Simulation summary

crystal; symmetry; case; functional; remark; result
HfZr2STe5; Cm; sheet, 1 layer; HSE03; -; electron work function 4.90 eV
β-TiCu4; -; (100) facet, d_slab = 6.7 Å; r2SCAN+D3(BJ); -; electron work function 4.33 eV
Nb4Mo2SiGe3; Amm2, orthorhombic; -; vdW-DF2; -; theoretical Eg 0.00 eV
BeAg2SiTe4; I-4; -; DFT (r2SCAN); -; V/N 28.1 Å³/atom
Fe3Al (triiron aluminide); P6_3/mmc, hexagonal; (10-10) facet, d_slab = 8.8 Å; BLYP; -; total magnetic moment per atom 1.65 μB/atom
Ca2Rh3Al; R-3m; neutral Rh-on-Al antisite, 24-atom cell; DFT (r2SCAN); -; D(E) averaged from about 0.4 eV below to about 0.4 eV above EF 0.634 states/eV per atom
BaBiS2F; P4/nmm; (101) surface, 11.8 Å film; r2SCAN+SOC; -; electron affinity 3.89 eV
YPO4 (yttrium phosphate); P6_222, hexagonal; -; DFT-PBEsol; -; formation energy from the elements -2.86 eV per atom
MnPt3; P6_3/mmc, hexagonal; (0001) facet, d_slab = 6.8 Å; hybrid DFT (HSE06); -; theoretical Eg 0.00 eV
Ti3Mo3Ge2Si; P-62m, hexagonal; (10-10) facet, d_slab = 12.0 Å; DFT (r2SCAN); -; "mean nearest-neighbour distance 2.530 Å; separation of the film's two opposite outermost atomic planes 10.27 Å; shortest interatomic distance 2.417 Å"
PbSnSSe; Cm, monoclinic; -; hybrid DFT (HSE06); -; formation energy from the elements -0.48 eV per atom
Sc4Ru3Co; I4/mmm; -; DFT-PBEsol; -; theoretical Eg 0.00 eV
La4Y2C3Se3; C2/m, monoclinic; -; DFT (r2SCAN); -; formation energy from the elements -1.30 eV per atom
Au2Cu2AlIn3Te8; C2, monoclinic; -; DFT-PBEsol; -; ΔH_mix relative to AuCuIn2Te4 (I-4) and AuCuAl2Te4 (I-4) 5.334 meV/atom
Hf6PdGa2; P-62m, hexagonal; (10-10) facet, d_slab = 13.5 Å; r2SCAN+SOC; doubtful: it includes the strain energy of another functional's geometry; surface energy γ 2.11 J/m²
ZrMo2SiC4; P3m1, trigonal; (11-20) facet, d_slab = 3.4 Å; hybrid DFT (HSE06); doubtful: it includes the strain energy of another functional's geometry; surface energy γ 1.99 J/m²
Sn2PbP2Se6; P-3, trigonal; -; TM; doubtful: the cell isn't fully relaxed; average electron effective mass 0.36 m_e
Ta2Sn2S7Se; P3m1, trigonal; S_Sn[0] defect (site 2 of 2), relative to the pure elements, supercell of 48 atoms; optB88-vdW; doubtful: it includes the strain energy of another functional's geometry; ΔEf 1.75 eV
Sn2MnTe4; C2/m, monoclinic; -; DFT (r2SCAN); -; "D(E) averaged from about 0.2 eV below to about 0.2 eV above EF 0.340 states/eV per atom; spin polarization ratio near the Fermi energy 6.69 %; highest spin moment of any atom 3.960 μ_B"
HfMoAs; P-62m, hexagonal; -; DFT (r2SCAN); -; D(E) averaged from about 0.2 eV below to about 0.2 eV above EF 0.347 states/eV per atom
Cd8S5SeTe2; Pmm2, orthorhombic; Mn_Cd defect (site 1 of 6), 1 of 16 replaced; r2SCAN+rVV10; doubtful: it includes the strain energy of another functional's geometry; ΔE_sub -0.38 eV
Sr2MgSb2; Cmc21; (010) surface, 8.8 Å film; HSEsol; -; ionisation energy 3.39 eV
KFeTi2O6; C2/c; -; DFT (r2SCAN); not the ground state; highest spin moment of any atom 3.800 μ_B
Ga2SeS; Cm, monoclinic; -; HSE06+D3(BJ); -; "Voigt–Reuss–Hill shear modulus 24.71 GPa; Hill Young's modulus EH 61.22 GPa; ΔH_mix relative to GaSe (R3m) and GaS (R3m) 4.933 meV/atom; ν (Hill average) 0.239"